First-principles data

- one Y atom on free-standing pristine monolayer 1H-NbS2: r2SCAN+rVV10 on rev-vdW-DF2 geometries (remark: not checked against measurements; noisy, as this method makes the sheet falsely magnetic) permeation barrier across the sheet, referenced to the landing site 4.87 eV
- the gas-phase reaction Nb(CH3)3Cl2 → Nb(CH2)(CH3)Cl2 + CH4: PBE0-D3(BJ) transition-state imaginary frequency, given as a positive number 1239 cm-1, TS C···H distance (bond cleavage) 1.465 Å, TS Nb···C distance (bond cleavage) 2.388 Å, TS C···H distance (bond formation) 1.495 Å
- methyl alcohol adsorbed on a bare (110)-oriented In0.5Ga0.5As substrate, coverage 0.69 per nm², intact: r2SCAN+rVV10 (remark: the alloy is an ordered stand-in) adsorption-induced deformation energy of the surface 0.14 eV, deformation energy of the adsorbate 0.03 eV, interaction energy of adsorbate and substrate frozen in their adsorbed geometries -1.20 eV, non-local dispersion part of the adsorption energy -0.17 eV, ΔZPVE upon adsorption 0.05 eV, highest harmonic vibrational frequency of the adsorbate 3418 cm-1
- polar Pca2₁ phase of HfO2 with 6.25 cat.% Ce, (111) film at -2% biaxial strain, one quasi-random Hf30Ce2O64 cell, uniform polarization reversal through the tetragonal structure: PBEsol (remark: not checked against measurements; the tetragonal structure is distorted) polarization switching barrier 55.3 meV per formula unit, reaction energy of polarization switching, E_final − E_initial, without dopant rearrangement 8.3 meV per formula unit, half of the polarisation reversal 2P_s along the c-axis 55.4 μC cm⁻²
- α-cristobalite SiO2(101) surface with 4.9 single silanol groups per nm², gain peak (mostly the symmetric C-H stretch of CH3 bonded to O) in the infrared difference spectrum (after less before, reacting groups only, field normal to the surface, 20 cm-1 line width) of the step O-H* + Hf(MeCp)2Me(OMe) → O-Hf(MeCp)2(OMe)* + CH4, 1.6 nm² cell: r2SCAN+rVV10 (remark: such values missed their lab check in r2SCAN+rVV10; the product may have lower forms) harmonic wavenumber 2977 cm-1
- N-for-O substitution near the interface of a-SiO2 capping a-InGaZnO4 (model 2), 1.5 Å into the amorphous InGaZnO4 from interface 1: HISS (remark: one site in one model; the same calculation in HSE06 missed its lab check) defect level (+1/0) above EV of a-InGaZnO4 2.47 eV
- CuAu-ordered GaAlAs2 (No. 115), Sn substituting for Ga (Sn_{Ga}), an ordered alloy: r2SCAN with HSE06 band edges (remark: a further charge may be stable; this method missed its lab check) highest stable charge q 1 e, q_min (lowest stable charge state) 0.00 e
- porous methylated silica glass (SiCOH) containing two CH3 groups per three Si (modeled by Si27C18O45H54), one Ar atom, at one cell's bottleneck, centred 2.52 Å from the nearest atom of the undisturbed glass, closest contact Ar to H 2.83 Å: r2SCAN+rVV10 (remark: the glass is a bond-switching model) length of the activated jump 5.5 Å, maximum net displacement of a glass atom in the jump over the barrier 0.1 Å, migration energy Em for that individual jump from its shallower side, computed with coarser settings 0.04 eV, Em of that single hop from its lower-energy site (coarser settings) 0.08 eV
- gaseous RhO(OH), name: hydroxooxorhodium: ωB97M-V//ωB97X-D3(BJ) lowest-energy spin multiplicity 3
- reaction Ti(N(CH3)2)2CpN* + H* → Ti(N(CH3)2)CpN* + HN(CH3)2* on N/Ti-terminated TiN(100): harmonic transition-state theory on optB88-vdW//rev-vdW-DF2 (remark: the same calculation in rev-vdW-DF2 missed its lab check on barriers) log10 of the forward reaction rate per site in s⁻¹ at unit coverages and 200 °C 2.2, log10 of the forward reaction rate per site in s⁻¹ at unit coverages and 300 °C 4.1, log10 of the forward reaction rate per site in s⁻¹ at unit coverages and 400 °C 5.5, 300 °C reverse rate constant per site at unit coverages, log10(k/s⁻¹) -4.1
- NO on Ru(0001), 1.02 nm² cell: optB88-vdW//rev-vdW-DF2 coverage-averaged adsorption energy at 15.7/nm², per adsorbate, negative when stable -2.29 eV
- polar orthorhombic (Pca21) HfO2 with Y on 3.12% of the cation sites, Gd on 3.12% of the cation sites and compensating vacancies on 1.56% of the O sites, stress-free, one quasi-random Hf30YGdO63 cell, lowest unconstrained path found for polarization reversal in 32 formula units: r2SCAN+rVV10 (remark: 4f levels left out) transition-state cell volume normalised by the number of cation sites 33.20 Å^3, calculated band-gap energy (at the transition state) 3.94 eV
- second intermediate in the aqueous cleavage of the Ge-O bond of Ge(OH)2F-OSiH3 (a cluster model of SiGe's oxide) by HF2⁻, 3 further explicit waters, etchant at 1 mol/L, associative path; at this point: adduct: B3LYP-D4/C-PCM length of the Ge–O bond to the leaving group 1.919 Å
- gas-phase ion-pair formation e⁻ + SiMe2(NH2)2 → SiMe2(NH2)⁺ + NH2⁻ + e⁻: PBE0-D3(BJ)//ωB97X-D3(BJ) (remark: not checked against measurements) thermochemical threshold at 0 K 9.67 eV
- the gas-phase abstraction VOCl3 + SiH3 → VOCl2 + SiH3Cl: ωB97X-D3(BJ) V Hirshfeld charge (first product) 0.57 e, length of the new silicon–chlorine bond in the second reaction product 2.05 Å, second-product Mayer bond order for the newly created Si–Cl bond 1.13, Hirshfeld charge of the silicon atom in the second product 0.34 e
- 2H-tungsten diselenide (No. 194), Bi substituting for Se (Bi_{Se}), with the pure elements as reservoirs: rev-vdW-DF2 with HSE06 band edges (remark: not checked against measurements) midgap formation energy 2.17 eV, equilibrium charge state for a mid-gap Fermi level -1 e